[HSE] Ti3Pd2(110) surface in P4/mmm, thickness t = 6.0 Å: computed VBM–CBM gap = 0.0 eV
[GGA-PBEsol] LaSb5O12 in R-3m, Sc_La center, 1 out of 4 (remark: doubtful: the result may have an error that comes from the set-up or the analysis): average distance from the impurity site to the 12 nearest atoms = 2.694 angstrom
[r²SCAN] YScIn4N6 in C2/m: V/N = 13 Å³ per atom
[r2SCAN+SOC] Ca2MgCu4Si3 in P-4m2, Sb_Si center (4-fold site), 1 out of 12: substitution energy E_sub = -0.5 eV
[r²SCAN] CdZn3Te4 in P-4m2, Cl substituting for Te (next to 2 Cd and 2 Zn), 1 in 16: unit-cell parameter a = 4.365 angstrom, cell length c = 12.60 angstrom, average distance from the impurity site to the 4 nearest atoms = 2.720 angstrom, change in average atomic volume = -0.448 %
[r²SCAN] Ag2SnSb in P21/m, neutral Sn-on-Ag antisite (site 2 of 2), 32-atom cell: density of electronic states g(E) within roughly 0.4 eV on either side of the Fermi level = 0.363 states/eV per atom
[r²SCAN] CdZnS2 in Pmm2, As_S center (next to 4 Cd), 1 out of 12: computed widest band gap in the vicinity of the Fermi level = 1.143 eV, computed energy gap between occupied and unoccupied states = 0.000 eV
[HSE] MgGaAlSe2Te2 in P1, Bi_Se center (site 1 of 2), 1 out of 10: unit-cell parameter a = 6.012 angstrom, unit cell dimension b = 6.088 angstrom, cell length c = 7.026 angstrom, average distance from the impurity site to the 3 nearest atoms = 2.753 angstrom, change in average atomic volume = 1.790 %
[SOGGA] NbPd14Al in P4/mmm, neutral v_Pd center (site 4 of 5), pure-element reservoirs, 32-atom supercell (remark: doubtful: it includes the strain energy of another functional's geometry): defect formation energy = 1.9 eV
[HSE06+D3(BJ)] Se in P3_121, Be_Se center, dopant: Be, 3.7% (remark: doubtful): computed widest band gap in the vicinity of the Fermi level = 1.273 eV, computed energy gap between occupied and unoccupied states = 1.273 eV [observed: undoped Se (P3121): band gap 1.74 eV]
[HSE] Ga4NPAs2 in P-4m2, neutral N interstitial, 32-atom cell: computed widest band gap in the vicinity of the Fermi level = 0.961 eV, computed energy gap between occupied and unoccupied states = 0.961 eV, net magnetic moment of the simulation cell (spin only) = 1 μ_B, maximum local spin moment = 0.233 μ_B
[HISS] CuGeO3(010) surface in P2_1/c, thickness t = 10.1 Å: maximum local spin moment = 0.788 μ_B
[r²SCAN] rock-salt YN, Se_N center, 1 out of 27: unit-cell parameter a = 4.930 angstrom, average distance from the impurity site to the 6 nearest atoms = 2.660 angstrom, change in average atomic volume = 2.084 %
[r2SCAN+rVV10] ε-InSe in P-6m2, Mo_Se center (site 1 of 2), 1 out of 16: unit-cell parameter a = 4.015 angstrom, cell length c = 16.36 angstrom, average distance from the impurity site to the 3 nearest atoms = 2.853 angstrom, change in average atomic volume = -3.044 %
[GGA-PBEsol] Nb2NiAs(010) surface in P2_1/m, thickness t = 3.6 Å: density of electronic states g(E) within roughly 0.2 eV on either side of the Fermi level = 0.972 states/eV per atom
[r²SCAN] Cu6Al(11-20) surface in R-3m, thickness t = 5.2 Å: mean distance to the closest neighbouring atom = 2.440 angstrom, height difference between the highest and lowest nuclei in the film = 4.212 angstrom, minimum distance between any two atoms = 2.428 angstrom
[AM05] Ag3AsO4 in P-43n: density of electronic states g(E) within roughly 0.4 eV on either side of the Fermi level = 0.301 states/eV per atom
[HSE] CaCu2Ge in P6_3/mmc, neutral Cu_i center, pure-element reservoirs, 32-atom supercell (remark: doubtful: it includes the strain energy of another functional's geometry): defect formation energy = 0.3 eV
[GGA-PBEsol] 4H-Ag in P63/mmc: density of electronic states g(E) within roughly 0.4 eV on either side of the Fermi level = 0.259 states/eV per atom
[HSE12s] Ta4SnC2As in P-6m2: density of electronic states g(E) within roughly 0.4 eV on either side of the Fermi level = 0.334 states/eV per atom
[rVV10] ZrS2 in R-3m, 2D sheet, N = 5 layers: computed direct band gap = 1.568 eV
[GGA-PBEsol] Fe3CoPt2Ni2 in Pmmm, neutral Ni vacancy (next to 4 Co, 4 Fe and 4 Pt), 32-atom cell: density of electronic states g(E) within roughly 0.4 eV on either side of the Fermi level = 0.926 states/eV per atom, degree of spin polarisation around EF = -34.28 %, net magnetic moment of the simulation cell (spin only) = 47.74 μ_B, maximum local spin moment = 2.897 μ_B
[DFT-LDA] LiVSe2 in R3m, (11-20) surface, 16.8 Å film: EA = 4.5 eV
[HSE] LaSc2Rh9 in C2/m, Co substituting for Rh (12-fold site), 1 in 27: density of electronic states g(E) within roughly 0.4 eV on either side of the Fermi level = 0.603 states/eV per atom, degree of spin polarisation around EF = 0.36 %, net magnetic moment of the simulation cell (spin only) = 1.664 μ_B, maximum local spin moment = 2.342 μ_B
[HSE] CaLa2ZrO6 in P2_1/c: computed VBM–CBM gap = 6.2 eV
[BEEF-vdW] Hf3Si in Pm-3n: density of electronic states g(E) within roughly 0.4 eV on either side of the Fermi level = 1.087 states/eV per atom
[HSE06+BSE] GaSF in Pnnm, 2D sheet, 1-layer-thick film: binding energy of the first direct exciton = 1.332 eV, energy of the first bright exciton = 3.770 eV
[HISS] NbWMo2(100) surface in Immm, thickness t = 7.9 Å: computed VBM–CBM gap = 0.0 eV
[HISS] Sr4CaO5 in I4/m, (110) surface, 11.3 Å film: EA = 0.8 eV
[EAM (force field)] Ta2Mo5 in I4/mmm: elastic stiffness coefficient c44 = 105.2 GPa, ν (Hill average) = 0.313, speed of sound (longitudinal, polycrystalline) = 5.553 km s⁻¹, transverse elastic wave velocity in the polycrystal = 2.898 km s⁻¹, Debye temperature derived from elastic moduli = 381.6 K
[PET-OMat-S (machine-learned potential)] Nb3WMo4 in P4/mmm: E_f = -0.1 eV per atom
[r²SCAN] V6Ni7 in R-3m, neutral Va_Ni center (6-fold site), supercell size: 52 atoms: density of electronic states g(E) within roughly 0.4 eV on either side of the Fermi level = 1.033 states/eV per atom, maximum local spin moment = 1.635 μ_B